First-principles data

Crystal; Space group; Case; Method; Remark; Result
cubic Y2O3; Ia-3; Ge on Y's site next to a vacancy of O, charge 0, spin 1/2, on the Y site with 6 O at a mean 2.28 Å, about C1 symmetry; DD-PBE0 on HSE06 geometries; this charge is never the stable one; "net spin on all the Ge atoms 0.39 electrons; net spin on all the O atoms 0.29 electrons; net spin on all the Y atoms 0.32 electrons"
alpha-quartz GeO2; P3121; Mg on Ge's site, charge +2, spin 2, about C1 symmetry; DD-PBE0 on HSE06 geometries; "a lower, rearranged state exists; the ground state is unsure"; "net spin on all the Ge atoms -0.04 electrons; net spin on all the Mg atoms -0.01 electrons; net spin on all the O atoms 4.04 electrons"
germanium; -; (S_Ge + v_Ge) complex, expt. lattice, Q = -1, spin state S = 1/2, point symmetry ≈ Cs; r2SCAN on HSE06 geometries; "probably depends on the cell's size; sensitive to the k-mesh"; "net spin on all the Ge atoms 0.99 electrons; net spin on all the S atoms 0.01 electrons"